| Crystal | System | Theory | Remark | Result |
|---|---|---|---|---|
| wurtzite AlN with Ca on 8.33% of the cation sites and Hf on 8.33% of the cation sites | (0001) film at -3% biaxial strain, one quasi-random Al40Ca4Hf4N48 cell, lowest unconstrained path found for polarization reversal in 48 formula units | r2SCAN+rVV10 | not checked against measurements | switching barrier Eb 89.9 meV per formula unit |
| HfO₂:Ba (Pca2₁, 6.25% cation-site substitution, 3.12% of O sites vacant for charge balance) | (111) film at -2% biaxial strain, one quasi-random Hf30Ba2O62 cell, uniform polarization reversal with oxygen crossing the cation planes, through Pbcm | LDA | not checked against measurements | switching barrier Eb 119.4 meV per formula unit; ΔE between final and initial polarization states, E_final − E_initial, with dopants kept on their original sites -5.5 meV per formula unit; half the switched polarization along c 58.3 μC/cm2 |
| Mg and Si co-doped wurtzite Al₀.₇₅Sc₀.₂₅N (8.33% and 8.33% of cation sites, respectively) | stress-free, one quasi-random Al28Sc12Si4Mg4N48 cell, lowest unconstrained path found for polarization reversal in 48 formula units | r2SCAN+rVV10 | not checked against measurements | switching barrier Eb 68.2 meV per formula unit |
| polar o-Hf₀.₇₅Zr₀.₂₅O₂ with 6.25% of the cations replaced by Si | stress-free, one quasi-random Hf23Zr7Si2O64 cell, lowest unconstrained path found for polarization reversal in 32 formula units | r²SCAN | not checked against measurements; the path passes a structure below both polar states | switching barrier Eb 2.5 meV per formula unit |
| ZrO₂:(Sc,V) in the polar Pca2₁ phase, on 3.12% and 3.12% of cation sites respectively | stress-free, one quasi-random Zr30ScVO64 cell, lowest unconstrained path found for polarization reversal in 32 formula units | r2SCAN+rVV10 | not checked against measurements; its saddle is one of uniform reversal | switching barrier Eb 22.7 meV per formula unit |
| As-doped wurtzite Al₀.₆₇Sc₀.₃₃N (2.08% anion substitution) | stress-free, one quasi-random Al32Sc16N47As cell, uniform polarization reversal through the layered hexagonal structure | GGA-PBEsol | not checked against measurements | switching barrier Eb 91.8 meV per formula unit; ΔE between final and initial polarization states, E_final − E_initial, with dopants kept on their original sites 13.0 meV per formula unit; half the switched polarization along c 105.2 μC/cm2 |
| Mg and Sn co-doped wurtzite GaN (12.5% and 12.5% of cation sites, respectively) | stress-free, one quasi-random Ga36Mg6Sn6N48 cell, lowest unconstrained path found for polarization reversal in 48 formula units | LDA | not checked against measurements | switching barrier Eb 100.0 meV per formula unit |
| Mg and Si co-doped wurtzite GaN (16.7% and 16.7% of cation sites, respectively) | (0001) film at 0% biaxial strain, one quasi-random Ga32Mg8Si8N48 cell, uniform polarization reversal through the layered hexagonal structure | GGA-PBEsol | not checked against measurements | switching barrier Eb 498.3 meV per formula unit; ΔE between final and initial polarization states, E_final − E_initial, with dopants kept on their original sites 2.6 meV per formula unit; half the switched polarization along c 134.0 μC/cm2 |
| Hf₀.₅Zr₀.₅O₂:Mg (Pca2₁, 3.12% cation-site substitution, 1.56% of O sites vacant for charge balance) | (001) film at +1% biaxial strain, one quasi-random Zr16Hf15MgO63 cell, uniform polarization reversal through the tetragonal structure | HSE06 on r2SCAN+rVV10 geometries | not checked against measurements | switching barrier Eb 48.3 meV per formula unit |
| Hf₀.₇₅Zr₀.₂₅O₂:Y (Pca2₁, 12.5% cation-site substitution, 3.12% of O sites vacant for charge balance) | stress-free, one quasi-random Hf21Zr7Y4O62 cell, lowest unconstrained path found for polarization reversal in 32 formula units | r2SCAN+rVV10 | not checked against measurements; its saddle is one of uniform reversal | switching barrier Eb 32.8 meV per formula unit |
| Hf₀.₅Zr₀.₅O₂:(Ge,Ti) in the polar Pca2₁ phase, on 3.12% and 3.12% of cation sites respectively | stress-free, one quasi-random Hf15Zr15GeTiO64 cell, uniform polarization reversal with oxygen crossing the cation planes, through Pbcm | r²SCAN | not checked against measurements | switching barrier Eb 161.1 meV per formula unit; ΔE between final and initial polarization states, E_final − E_initial, with dopants kept on their original sites 0.3 meV per formula unit; half the switched polarization along c 74.6 μC/cm2 |
| polar orthorhombic (Pca21) HfO2 with Y on 6.25% of the cation sites and compensating vacancies on 1.56% of the O sites | (001) film at -1% biaxial strain, one quasi-random Hf30Y2O63 cell, uniform polarization reversal with the polar and spacer layers swapping roles | LDA | not checked against measurements | switching barrier Eb 60.8 meV per formula unit; ΔE between final and initial polarization states, E_final − E_initial, with dopants kept on their original sites 21.4 meV per formula unit; half the switched polarization along c 53.8 μC/cm2 |
| Zn and Zr co-doped wurtzite AlN (8.33% and 8.33% of cation sites, respectively) | (0001) film at +1% biaxial strain, one quasi-random Al40Zn4Zr4N48 cell, lowest unconstrained path found for polarization reversal in 48 formula units | HSE06 on r2SCAN+rVV10 geometries | not checked against measurements | switching barrier Eb 78.2 meV per formula unit |
| Mg and Zr co-doped wurtzite AlN (16.7% and 16.7% of cation sites, respectively) | (0001) film at 0% biaxial strain, one quasi-random Al32Mg8Zr8N48 cell, uniform polarization reversal through the layered hexagonal structure | r2SCAN+rVV10 | not checked against measurements | switching barrier Eb 255.5 meV per formula unit; ΔE between final and initial polarization states, E_final − E_initial, with dopants kept on their original sites -6.0 meV per formula unit; half the switched polarization along c 114.9 μC/cm2 |
| Hf₀.₅Zr₀.₅O₂:Lu (Pca2₁, 6.25% cation-site substitution, 1.56% of O sites vacant for charge balance) | (111) film at 0% biaxial strain, one quasi-random Hf15Zr15Lu2O63 cell, uniform polarization reversal through the tetragonal structure | HSE06 on r2SCAN+rVV10 geometries | not checked against measurements; probably an upper bound | switching barrier Eb 46.8 meV per formula unit |
| polar orthorhombic (Pca21) ZrO2 with N on 1.56% of the anion sites and Cl on 1.56% of the anion sites | stress-free, Zr32O62NCl cell, uniform polarization reversal through the tetragonal structure | GGA-PBEsol | not checked against measurements | switching barrier Eb 46.4 meV per formula unit; ΔE between final and initial polarization states, E_final − E_initial, with dopants kept on their original sites 3.3 meV per formula unit; half the switched polarization along c 53.2 μC/cm2 |
| wurtzite AlN with Hf on 6.25% of the cation sites and compensating vacancies on 2.08% of the cation sites | (0001) film at +3% biaxial strain, one quasi-random Al44Hf3N48 cell, lowest unconstrained path found for polarization reversal in 48 formula units | GGA-PBEsol | not checked against measurements | switching barrier Eb 63.6 meV per formula unit |
| polar o-Hf₀.₅Zr₀.₅O₂ with 12.5% of the cations replaced by Ti | (111) film at -2% biaxial strain, one quasi-random Hf14Zr14Ti4O64 cell, uniform polarization reversal with oxygen crossing the cation planes, through Pbcm | HSE06 on r2SCAN+rVV10 geometries | not checked against measurements | switching barrier Eb 126.1 meV per formula unit |
| Hf₀.₅Zr₀.₅O₂:(Ca,W) in the polar Pca2₁ phase, on 3.12% and 3.12% of cation sites respectively | stress-free, one quasi-random Hf15Zr15CaWO64 cell, uniform polarization reversal with oxygen crossing the cation planes, through Pbcm | GGA-PBEsol | not checked against measurements | switching barrier Eb 148.3 meV per formula unit; ΔE between final and initial polarization states, E_final − E_initial, with dopants kept on their original sites 1.4 meV per formula unit; half the switched polarization along c 67.7 μC/cm2 |
| ZrO₂:Er (Pca2₁, 6.25% cation-site substitution, 1.56% of O sites vacant for charge balance) | (111) film at +2% biaxial strain, one quasi-random Zr30Er2O63 cell, lowest unconstrained path found for polarization reversal in 32 formula units | GGA-PBEsol | not checked against measurements | switching barrier Eb 10.6 meV per formula unit |
| HfO₂:(Si,Ti) in the polar Pca2₁ phase, on 3.12% and 3.12% of cation sites respectively | stress-free, one quasi-random Hf30SiTiO64 cell, uniform polarization reversal with oxygen crossing the cation planes, through Pbcm | HSE06 on r2SCAN+rVV10 geometries | not checked against measurements | switching barrier Eb 204.0 meV per formula unit |
| polar orthorhombic (Pca21) HfO2 with Y on 12.5% of the cation sites and compensating vacancies on 3.12% of the O sites | (001) film at -2% biaxial strain, one quasi-random Hf28Y4O62 cell, uniform polarization reversal with oxygen crossing the cation planes, through Pbcm | GGA-PBEsol | not checked against measurements | switching barrier Eb 187.3 meV per formula unit; ΔE between final and initial polarization states, E_final − E_initial, with dopants kept on their original sites 21.3 meV per formula unit; half the switched polarization along c 71.2 μC/cm2 |
| ZrO₂:(La,V) in the polar Pca2₁ phase, on 3.12% and 3.12% of cation sites respectively | stress-free, one quasi-random Zr30LaVO64 cell, uniform polarization reversal with oxygen crossing the cation planes, through Pbcm | r2SCAN+rVV10 | not checked against measurements | switching barrier Eb 120.6 meV per formula unit; ΔE between final and initial polarization states, E_final − E_initial, with dopants kept on their original sites -1.1 meV per formula unit; half the switched polarization along c 71.7 μC/cm2 |
| polar Pca2₁ phase of ZrO₂ with 6.25 cat.% Sc and Cl on 3.12% of anion sites | stress-free, one quasi-random Zr30Sc2O62Cl2 cell, uniform polarization reversal through the tetragonal structure | LDA | not checked against measurements | switching barrier Eb 54.8 meV per formula unit; ΔE between final and initial polarization states, E_final − E_initial, with dopants kept on their original sites 19.6 meV per formula unit; half the switched polarization along c 54.3 μC/cm2 |
| wurtzite Al0.67Sc0.33N with Si on 2.08% of the cation sites and C on 2.08% of the anion sites | stress-free, one quasi-random Al31Sc16SiCN47 cell, lowest unconstrained path found for polarization reversal in 48 formula units | GGA-PBEsol | not checked against measurements | switching barrier Eb 56.3 meV per formula unit |
| wurtzite AlN with Y on 33.3% of the cation sites | (0001) film at -3% biaxial strain, one quasi-random Al32Y16N48 cell, lowest unconstrained path found for polarization reversal in 48 formula units | GGA-PBEsol | not checked against measurements; the path passes a structure below both polar states | switching barrier Eb 23.4 meV per formula unit |
| wurtzite AlN with Mg on 8.33% of the cation sites and Si on 8.33% of the cation sites | (0001) film at 0% biaxial strain, one quasi-random Al40Mg4Si4N48 cell, lowest unconstrained path found for polarization reversal in 48 formula units | GGA-PBEsol | not checked against measurements | switching barrier Eb 81.2 meV per formula unit |
| polar o-ZrO₂ with 6.25% of the cations replaced by Sn | (001) film at 0% biaxial strain, one quasi-random Zr30Sn2O64 cell, lowest unconstrained path found for polarization reversal in 32 formula units | r²SCAN | not checked against measurements | switching barrier Eb 33.0 meV per formula unit |
| HfO₂:Er (Pca2₁, 6.25% cation-site substitution, 1.56% of O sites vacant for charge balance) | (001) film at +2% biaxial strain, one quasi-random Hf30Er2O63 cell, uniform polarization reversal with the polar and spacer layers swapping roles | LDA | not checked against measurements; probably an upper bound | switching barrier Eb 28.8 meV per formula unit |
| polar o-ZrO₂ with 12.5% of the cations replaced by Ce | (001) film at -2% biaxial strain, one quasi-random Zr28Ce4O64 cell, lowest unconstrained path found for polarization reversal in 32 formula units | r2SCAN+rVV10 | not checked against measurements | switching barrier Eb 19.4 meV per formula unit |
| HfO₂:Nd (Pca2₁, 6.25% cation-site substitution, 1.56% of O sites vacant for charge balance) | (111) film at 0% biaxial strain, one quasi-random Hf30Nd2O63 cell, lowest unconstrained path found for polarization reversal in 32 formula units | LDA | not checked against measurements | switching barrier Eb 46.3 meV per formula unit |
| ZrO₂:(Al,Ta) in the polar Pca2₁ phase, on 6.25% and 6.25% of cation sites respectively | (001) film at -2% biaxial strain, one quasi-random Zr28Al2Ta2O64 cell, uniform polarization reversal with oxygen crossing the cation planes, through Pbcm | GGA-PBEsol | not checked against measurements | switching barrier Eb 111.7 meV per formula unit; ΔE between final and initial polarization states, E_final − E_initial, with dopants kept on their original sites 1.5 meV per formula unit; half the switched polarization along c 70.1 μC/cm2 |